Computed values

Calculations on the reaction SiCl4(g) → SiCl3* + Cl* (dissociative adsorption) at the two atoms of the upper terrace's last dimer (bare Si and bare Si) on Si(001)-(2×1) with SB steps having rebonded edges and H passivation away from the reaction site (4.73 nm² cell) with transition-state theory on r²SCAN+rVV10 (remark: this method missed its lab check on barriers; a barrierless path may exist) yield a log10 of the gas-surface reaction rate in s⁻¹ per free site at a reactant gas pressure of 1 Torr and 400 °C of 0.6, a log10 of the gas-surface reaction rate in s⁻¹ per free site at a reactant gas pressure of 1 Torr and 600 °C of 0.9, a log10 of the gas-surface reaction rate in s⁻¹ per free site at a reactant gas pressure of 1 Torr and 800 °C of 1.2, a log10 of the gas-surface reaction rate in s⁻¹ per free site at a reactant gas pressure of 1 Torr and 1000 °C of 1.4, a log10 of the rate constant in s⁻¹ from the adsorbed state at 400 °C of 8.9 and a log10 of the rate constant in s⁻¹ from the adsorbed state at 600 °C of 9.7. Calculations on the etch step (*Ge)(*GeH)GeF2 + HF(g) → (*Ge)GeF3 + *GeH2 (HF breaking the Ge-Ge chain bond; once the site has reacted with 1 HF) on Ge(110), with one H on each top Ge atom (1.36 nm² cell) with transition-state theory on HSE06-D3(BJ)//r²SCAN+rVV10 (remark: r2SCAN+rVV10 missed its lab check on barriers) yield a log₁₀[r(1 Torr, 25 °C)/s⁻¹] for reaction from the gas phase (r per free site) of -20.1, a log₁₀[r(1 Torr, 250 °C)/s⁻¹] for reaction from the gas phase (r per free site) of -10.4, a log₁₀[r(1 Torr, 600 °C)/s⁻¹] for reaction from the gas phase (r per free site) of -5.1, a log10 of the rate constant in s⁻¹ for reaction from the adsorbed state at 25 °C of -15.3, a log10 of the rate constant in s⁻¹ for reaction from the adsorbed state at 250 °C of -3.6 and a log10 of the rate constant in s⁻¹ for reaction from the adsorbed state at 600 °C of 2.6. Calculations on the etch step (*O)3SiF + H2O(g) → (*O)2SiF(OH) + *OH (H2O breaking the Si-O back bond) on F/α-cristobalite SiO2(101) at a coverage of 4.9 nm⁻² (1.63 nm² cell) with transition-state theory on HSE06-D3(BJ)//r²SCAN+rVV10 with a CCSD(T) cluster correction (remark: r2SCAN+rVV10 missed its lab check on barriers) yield a log₁₀[r(1 Torr, 25 °C)/s⁻¹] for reaction from the gas phase (r per free site) of -17.8, a log₁₀[r(1 Torr, 250 °C)/s⁻¹] for reaction from the gas phase (r per free site) of -9.2, a log₁₀[r(1 Torr, 600 °C)/s⁻¹] for reaction from the gas phase (r per free site) of -4.5, a log10 of the rate constant in s⁻¹ for reaction from the adsorbed state at 25 °C of -12.0 and a log10 of the rate constant in s⁻¹ for reaction from the adsorbed state at 250 °C of -2.1. With transition-state theory on RPBE//r²SCAN+rVV10, we obtain for the reaction Si3H8(g) → Si2H5* + SiH3* (dissociative adsorption) at the two atoms of one dimer (bare Ge and bare Ge) on otherwise H-terminated Si(001)-(2×1) (2.36 nm² cell) (remark: r2SCAN+rVV10 missed its lab check on barriers) a log10 of the gas-surface reaction rate in s⁻¹ per free site at a reactant gas pressure of 1 Torr and 400 °C of -8.0, a log10 of the gas-surface reaction rate in s⁻¹ per free site at a reactant gas pressure of 1 Torr and 600 °C of -6.1, a log10 of the gas-surface reaction rate in s⁻¹ per free site at a reactant gas pressure of 1 Torr and 800 °C of -4.8 and a log10 of the gas-surface reaction rate in s⁻¹ per free site at a reactant gas pressure of 1 Torr and 1000 °C of -4.0. Calculations on the reaction O-H* + SnBr4 → O-SnBr3* + HBr (first ligand exchange) on hydroxyl-covered β-Ga2O3(010) surface bearing 5.8 terminal and 5.8 bridging OH groups nm⁻² (1.37 nm² cell) with transition-state theory on r²SCAN+rVV10 (remark: this method missed its lab check on barriers; a higher saddle may lie on the way; a lower path may exist; the products lie above the transition state) yield a log10 of the gas-surface reaction rate in s⁻¹ per free site at a reactant gas pressure of 1 Torr and 400 °C of 1.3, a log10 of the rate constant in s⁻¹ from the adsorbed state at 100 °C of -6.0, a log10 of the rate constant in s⁻¹ from the adsorbed state at 200 °C of -2.0, a log10 of the rate constant in s⁻¹ from the adsorbed state at 300 °C of 0.6 and a log10 of the rate constant in s⁻¹ from the adsorbed state at 400 °C of 2.5. With transition-state theory on RPBE//r²SCAN+rVV10, we obtain for the etch step CHF3(g) → CHF (on 1 N) + 2 F (each on 1 Si), with the surface's Si-N parted (CHF3 breaking its C-F bond) on bare β-Si3N4(0001) slab (1.50 nm² cell) (remark: not checked against measurements; the surface is metastable, as it has a lower form) a log₁₀[r(1 Torr, 600 °C)/s⁻¹] for reaction from the gas phase (r per free site) of 0.7. With transition-state theory on HSE06-D3(BJ)//r²SCAN+rVV10, we obtain for the reaction NH3(g) → NH2* + H* (dissociative adsorption; NH2 goes to the Ga rest atom and H to the Ga adatom) at an adatom and the nearest rest atom (bare Ga and bare Ga) on clean (2×2)-reconstructed GaN(0001) with gallium adatoms (1.05 nm² cell) (remark: r2SCAN+rVV10 missed its lab check on barriers) a log10 of the gas-surface reaction rate in s⁻¹ per free site at a reactant gas pressure of 1 Torr and 900 °C of 4.9, a log10 of the gas-surface reaction rate in s⁻¹ per free site at a reactant gas pressure of 1 Torr and 1100 °C of 4.6, a log10 of the rate constant in s⁻¹ from the adsorbed state at 700 °C of 6.7, a log10 of the rate constant in s⁻¹ from the adsorbed state at 900 °C of 7.8 and a log10 of the rate constant in s⁻¹ from the adsorbed state at 1100 °C of 8.5. With transition-state theory on HSE06-D3(BJ)//r²SCAN+rVV10, we obtain for the reaction Si2H6(g) → SiH3* + SiH3* (dissociative adsorption) at the two atoms of one dimer (bare Si and bare Si) on otherwise H-covered Si0.25Ge0.75(001)-2×1 (2.51 nm² cell) (remark: r2SCAN+rVV10 missed its lab check on barriers; one random arrangement of the alloy) a log10 of the gas-surface reaction rate in s⁻¹ per free site at a reactant gas pressure of 1 Torr and 300 °C of 1.9, a log10 of the gas-surface reaction rate in s⁻¹ per free site at a reactant gas pressure of 1 Torr and 400 °C of 1.9, a log10 of the gas-surface reaction rate in s⁻¹ per free site at a reactant gas pressure of 1 Torr and 500 °C of 1.9, a log10 of the rate constant in s⁻¹ from the adsorbed state at 300 °C of 7.8, a log10 of the rate constant in s⁻¹ from the adsorbed state at 400 °C of 8.5 and a log10 of the rate constant in s⁻¹ from the adsorbed state at 500 °C of 9.0. With transition-state theory on rev-vdW-DF2//r²SCAN+rVV10, we obtain for the reaction NH3 → NH2* + H* (dissociative adsorption) on (2×2)-O/Ru(0001) with 1/4 ML of O at hcp sites (1.01 nm² cell) (remark: r2SCAN+rVV10 missed its lab check on barriers) a log10 of the gas-surface reaction rate in s⁻¹ per free site at a reactant gas pressure of 1 Torr and 400 °C of 3.0, a log10 of the rate constant in s⁻¹ from the adsorbed state at 100 °C of -5.3, a log10 of the rate constant in s⁻¹ from the adsorbed state at 200 °C of -1.2, a log10 of the rate constant in s⁻¹ from the adsorbed state at 300 °C of 1.4 and a log10 of the rate constant in s⁻¹ from the adsorbed state at 400 °C of 3.3. With transition-state theory on ωB97M-V//r²SCAN+rVV10, we obtain for the etch step CH2F2(g) → CH2F (on 1 Hf and 1 O) + F (on 1 Hf) (CH2F2 breaking its C-F bond) on bare monoclinic HfO2(-111) (1.31 nm² cell) (remark: not checked against measurements) a log10 of the rate of passing over the activation barrier in s⁻¹ per available site, gas reactant at 1 Torr, 250 °C of -4.6, a log10 of the rate of passing over the activation barrier in s⁻¹ per available site, gas reactant at 1 Torr, 600 °C of -2.0, a log10 of the rate constant (s⁻¹) from the adsorbed state at 25 °C of -11.0, a log10 of the rate constant (s⁻¹) from the adsorbed state at 250 °C of -0.7 and a log10 of the rate constant (s⁻¹) from the adsorbed state at 600 °C of 4.8.